First-principles data

- rhombohedral InAlO3 (R32): PBEsol length of lattice vector a 5.192 Å, c-axis lattice parameter 13.61 Å, crystal density 5.952 g/cm3, mean nearest-neighbour (NN) spacing 1.973 Å, minimum first-shell distance around Al 1.925 Å, longest Al–X distance (X = first-shell neighbor) 1.983 Å
- ordered In0.5Ga0.5S, two-dimensional (2D) nanosheet: LDA (remark: without LO-TO splitting) highest optical phonon frequency at Γ 341 cm^-1
- CuPt-ordered In0.5Ga0.5P, +2% isotropic strain within the (0001) plane: HSE06@PBE computed lowest direct bandgap 0.988 eV [experiment: unstrained In0.5Ga0.5P (CuPt-ordered, R3m): band gap 1.85 eV (298 K, ordered alloy, smallest gap observed)]
- tetragonal SrCuMnAs2 (I-4m2): PBEsol magnetization M 0.74 μ_B/atom
- Li5V6O12 (P-1): PBE+U maximum spin magnetic moment on a single atom 1.880 μ_B
- orthorhombic NaH2OCl (Cmcm): HSE06 computed lowest direct bandgap 6.702 eV
- rhombohedral BiFeO3, +1.5% isotropic strain within the (0001) plane: PBE length of lattice vector a 5.703 Å, c-axis lattice parameter 13.88 Å, crystal density 7.974 g/cm3, mean nearest-neighbour (NN) spacing 2.031 Å, minimum first-shell distance around O 1.964 Å, longest O–X distance (X = first-shell neighbor) 2.530 Å [experiment: unstrained BiFeO3 (R3c): density 8.31 g/cm³ (polycrystal, pycnometer); unstrained BiFeO3 (rhombohedral perovskite, R3c): a = 5.581, c = 13.876 Å (powder, calcined at 800 C, multiphase sample, XRD Rietveld)]
- monoclinic Zr3Si2O10 (C2/m): PBEsol atomic volume 11.6 Å3/atom
- Pb4S2SeTe (Pm): rev-vdW-DF2 (remark: doubtful) m_h* (harmonic average over directions) 0.299 m_0
- CdMg3S3Te (P3m1): PBEsol atomic volume 25.5 Å3/atom
- orthorhombic Hf3SiO8 (Immm): GW (G0W0@PBE) computed VBM–CBM gap 4.36 eV
- Si-I: r2SCAN modulus of rigidity (Hill average) 68.57 GPa, VRH Young's modulus 166.5 GPa, elastic tensor component C11 167.8 GPa, elastic tensor component C12 61.53 GPa, elastic tensor component C44 81.33 GPa [experiment: shear modulus 64 GPa (300 K), Young's modulus 169 GPa (diamond, 298 K, in the (111) plane), C11 167.4 GPa (diamond structure, elastic wave velocity), C12 64 GPa (cubic, single crystal, 298 K), C44 79.57 GPa (diamond, 293 K)]